The (11-20) surface plane of BaCd2P2 [P-3m1] (4.5 Å film) was studied in r2SCAN, where its mean distance to the nearest neighbour equals 2.680 Å, its distance between the film's outermost nuclei equals 2.219 Å and its shortest distance between two atoms equals 2.550 Å.
The (111) surface plane of Mg3P2 [Pn-3m] (3.5 Å film) was studied in r2SCAN, where its mean distance to the nearest neighbour equals 2.417 Å, its distance between the film's outermost nuclei equals 1.037 Å and its shortest distance between two atoms equals 2.379 Å.
Within PBEsol, the (001) surface of Si2C3 [C2/m] (8.4 Å film) is found to have a mean distance to the nearest neighbour of 1.647 Å, a distance between the film's outermost nuclei of 8.523 Å and a shortest distance between two atoms of 1.354 Å.
The (100) surface of Co2NiCu [I4/mmm] (5.1 Å film) was studied in PBEsol, where its mean distance to the nearest neighbour equals 2.416 Å, its distance between the film's outermost nuclei equals 3.495 Å and its shortest distance between two atoms equals 2.401 Å.
Within LDA, the (001) surface of AgTcO4 [I41/a] (5.5 Å film) is found to have a mean distance to the nearest neighbour of 1.813 Å, a distance between the film's outermost nuclei of 4.708 Å and a shortest distance between two atoms of 1.701 Å.
The (10-10) surface plane of wurtzite InAs [P6_3mc] (3.7 Å film) was studied in PBEsol, where its mean distance to the nearest neighbour equals 2.600 Å, its distance between the film's outermost nuclei equals 2.030 Å and its shortest distance between two atoms equals 2.600 Å.
The (110) surface plane of fcc Cu (18.9 Å film) was studied in PBEsol, where its mean distance to the nearest neighbour equals 2.498 Å, its distance between the film's outermost nuclei equals 17.53 Å and its shortest distance between two atoms equals 2.453 Å.
Within PBE+D3(BJ), a freestanding sheet of BiSbSe3 [R3m] (3 layers) is found to have a mean distance to the nearest neighbour of 2.863 Å, a height between the outermost atoms of 25.88 Å and a mean spacing of the layers of 9.463 Å.